1. reaction Pt(CH3)2(CO)2(g) + 2 SiH3Cl(g) → PtSi(s) + SiCl2(g) + 2 CO(g) + 3 H2(g) + 2 CH3(g): ωB97M-V with measured sublimation enthalpies and rev-vdW-DF2's formation energy of the solid (remark: this method missed its lab check) reaction enthalpy at 298 K 2.73 eV
2. 4H-silicon carbide [#186], B dopant on a Si site paired with the C vacancy, 4H polytype, charge 0, spin 1/2, on the hexagonal site of C and the quasi-cubic site of Si, about Cs symmetry, nucleus: C with 4 Si at 1.88 to 1.89 Å, 4.83 Å from the atom with the most spin, mean of 2 alike: r²SCAN on HSE06 geometries spin density integrated over the atom's Voronoi cell 0.033 electrons